DFT results

Q: What does harmonic transition-state theory on rev-vdW-DF2 give for the reaction Ru(dmbd)(CO)3* → Ru(CO)3* + dmbd* on Ru(0001) precovered with 7.5 NH per nm² (1.59 nm² cell, dmbd: 2,3-dimethylbutadiene) (remark: this method missed its lab check on clean surfaces' barriers; a lower path may have been missed; only an estimate, as no saddle converged; may be too fast, as any rise to the separated fragments isn't counted)?
A: The log10 k_fwd (s⁻¹) at 200 °C is 1.7, the log10 k_fwd (s⁻¹) at 300 °C is 4.1, the log10 k_fwd (s⁻¹) at 400 °C is 5.8 and the log10 of the reactive uptake coefficient at 300 °C, excluding site blocking by the layer is 0.0.

Q: What does harmonic transition-state theory on rev-vdW-DF2 give for the CoCl2 + H → CoCl + HCl reaction with all species adsorbed on Co/Si-terminated CoSi2(110) (remark: this method missed its lab check on barriers)?
A: The log10 of the forward rate coefficient in s⁻¹ per surface site at 200 °C, for unit coverages of the reactants is -2.9, the log10 of the forward rate coefficient in s⁻¹ per surface site at 300 °C, for unit coverages of the reactants is 0.3, the log10 of the forward rate coefficient in s⁻¹ per surface site at 400 °C, for unit coverages of the reactants is 2.6 and the log10 kb (s⁻¹ per site, unit coverages) at 300 °C is 0.3.

Task: estimate the harmonic transition-state theory on RPBE//rev-vdW-DF2 result for the reaction Mo(N(CH3)2)4* → Mo(CH3NCH2)(N(CH3)2)3* + H* on Mo(110) precovered with 24.0 B per nm² (1.75 nm² cell) (remark: the search may have missed a lower arrangement of the layer).
Answer: log10 k_fwd (s⁻¹) at 200 °C 4.5, log10 k_fwd (s⁻¹) at 300 °C 6.0, log10 k_fwd (s⁻¹) at 400 °C 7.1, log10 kb (s⁻¹ per site, unit coverages) at 300 °C -4.0 and log10 of the fraction of gas-phase collisions with the surface that lead to reaction at 300 °C -12.0

Q: What does harmonic transition-state theory on r2SCAN+rVV10//rev-vdW-DF2 give for the reaction Hf(N(CH3)2)(NH)* → Hf(N(CH3)2)* + NH* on Hf/N-terminated HfN(100) (remark: the same calculation in rev-vdW-DF2 missed its lab check on barriers; the program warned about an electronic state)?
A: The log10 k_fwd (s⁻¹) at 200 °C is -13.6, the log10 k_fwd (s⁻¹) at 300 °C is -9.0, the log10 k_fwd (s⁻¹) at 400 °C is -5.7 and the log10 kb (s⁻¹ per site, unit coverages) at 300 °C is 10.2.

Q: What does harmonic transition-state theory on rev-vdW-DF2 give for the reaction CHCHCHCHCCHC* → CHCHCCHC* + C2H2* on Rh(111) (remark: this method missed its lab check on barriers)?
A: The log10 k_fwd (s⁻¹) at 200 °C is 1.3, the log10 k_fwd (s⁻¹) at 300 °C is 3.4, the log10 k_fwd (s⁻¹) at 400 °C is 4.9 and the log10 kb (s⁻¹ per site, unit coverages) at 300 °C is 5.0.

Q: What does harmonic transition-state theory on optB88-vdW//rev-vdW-DF2 give for the reaction CH2NH2* → CHNH2* + H* on Mo/Si-terminated tetragonal MoSi2(110) (remark: the same calculation in rev-vdW-DF2 missed its lab check on barriers)?
A: The log10 k_fwd (s⁻¹) at 200 °C is 4.0, the log10 k_fwd (s⁻¹) at 300 °C is 5.4, the log10 k_fwd (s⁻¹) at 400 °C is 6.5 and the log10 kb (s⁻¹ per site, unit coverages) at 300 °C is 6.3.

Task: estimate the harmonic transition-state theory on r2SCAN+rVV10//rev-vdW-DF2 result for the conversion of adsorbed Al(C2H5)2 and adsorbed ScCl3 into adsorbed Al(C2H5)2Cl and adsorbed ScCl2 on Al/Sc-terminated Al3Sc(111) (remark: the same calculation in rev-vdW-DF2 missed its lab check on barriers; a lower path, on which other bonds change too, may exist; only an estimate, as no saddle converged).
Answer: log10 of the forward rate coefficient in s⁻¹ per surface site at 200 °C, for unit coverages of the reactants 0.4, log10 of the forward rate coefficient in s⁻¹ per surface site at 300 °C, for unit coverages of the reactants 2.5, log10 of the forward rate coefficient in s⁻¹ per surface site at 400 °C, for unit coverages of the reactants 3.9 and log10 kb (s⁻¹ per site, unit coverages) at 300 °C 9.1

Q: What does harmonic transition-state theory on rev-vdW-DF2 give for the reaction SiF2N(CH3)2* → SiFN(CH3)2* + F* on Si-terminated C54-TiSi2(111) (remark: this method missed its lab check on barriers)?
A: The log10 k_fwd (s⁻¹) at 200 °C is 5.0, the log10 k_fwd (s⁻¹) at 300 °C is 6.5, the log10 k_fwd (s⁻¹) at 400 °C is 7.6 and the log10 kb (s⁻¹ per site, unit coverages) at 300 °C is 12.8.

Q: What does harmonic transition-state theory on r2SCAN+rVV10//rev-vdW-DF2 give for AlCl2F* → AlCl2* + F* on Al/Ni-terminated NiAl(110) (remark: the same calculation in rev-vdW-DF2 missed its lab check on barriers)?
A: The log10 k_fwd (s⁻¹) at 200 °C is 5.3, the log10 k_fwd (s⁻¹) at 300 °C is 6.7, the log10 k_fwd (s⁻¹) at 400 °C is 7.7, the log10 kb (s⁻¹ per site, unit coverages) at 300 °C is 12.0 and the log10 of the fraction of gas-phase collisions with the surface that lead to reaction at 300 °C is 0.0.

Q: What does harmonic transition-state theory on r2SCAN+rVV10//rev-vdW-DF2 give for the reaction CH2C* → CHC* + H* on Al/Rh-terminated RhAl(110) (remark: the same calculation in rev-vdW-DF2 missed its lab check on barriers)?
A: The log10 k_fwd (s⁻¹) at 200 °C is 5.6, the log10 k_fwd (s⁻¹) at 300 °C is 7.0, the log10 k_fwd (s⁻¹) at 400 °C is 7.9 and the log10 kb (s⁻¹ per site, unit coverages) at 300 °C is 3.6.

Q: What does harmonic transition-state theory on optB88-vdW//rev-vdW-DF2 give for the decomposition CHOH* → COH* + H* over MnP-structured RhSi (011), Si termination, axes b < a < c (remark: the same calculation in rev-vdW-DF2 missed its lab check on barriers)?
A: The log10 k_fwd (s⁻¹) at 200 °C is -1.4, the log10 k_fwd (s⁻¹) at 300 °C is 1.2, the log10 k_fwd (s⁻¹) at 400 °C is 3.0 and the log10 kb (s⁻¹ per site, unit coverages) at 300 °C is 6.9.

Task: estimate the harmonic transition-state theory on RPBE//rev-vdW-DF2 result for CH3CHCH2(ad) → CH3CHCH(ad) + H(ad) on β-Mo2N(001) (Mo/N-terminated).
Answer: log10 k_fwd (s⁻¹) at 200 °C 8.4, log10 k_fwd (s⁻¹) at 300 °C 9.2, log10 k_fwd (s⁻¹) at 400 °C 9.8, log10 kb (s⁻¹ per site, unit coverages) at 300 °C 7.5 and log10 of the fraction of gas-phase collisions with the surface that lead to reaction at 300 °C -7.1